First-principles data

## orthorhombic TiAl4GeO10 [Amm2, #38], on the lattice of Al4HfTiO10
GGA-PBEsol results
lowest zone-centre optic mode frequency (negative when imaginary): 116.3 1/cm

## triclinic PbSnCd2PSb3 [P1, #1]
PET-OMat-S (machine-learned potential) results
compression modulus: 37 GPa

## tetragonal C3A [I4/mmm, #139], at 6 GPa
BLYP results
theoretical lowest direct band-gap energy E_dir: 3.025 eV

## hexagonal Rh2Cr [P63/mmc, #194], +2% biaxial strain in the (11-20) plane
DFT-LDA results
near-Fermi-level density of states (DOS, window half-width ≈ 0.2 eV): 0.812 states/eV per atom
E(ε) − E(0): 18.53 meV atom⁻¹
average in-plane stress (tensile positive): 11.47 GPa

## orthorhombic ZnMg2O3 [Immm, #71]
DD-RSH-CAM results
theoretical E_gap: 6.43 eV

## orthorhombic iron orthotantalate [F222, #22]
r2SCAN+rVV10 results
atomic volume: 12.2 Å³ per atom

## rhombohedral KSbTe2 [R3m, #160]
GGA-PBEsol results
θ_D from elastic constants: 178.6 K

## TiSnO4 [I41md]
r2SCAN meta-GGA results
unit-cell parameter a: 6.617 angstrom
lattice parameter c: 6.177 angstrom
density: 5.662 g cm⁻³
average nearest-neighbor distance: 1.970 angstrom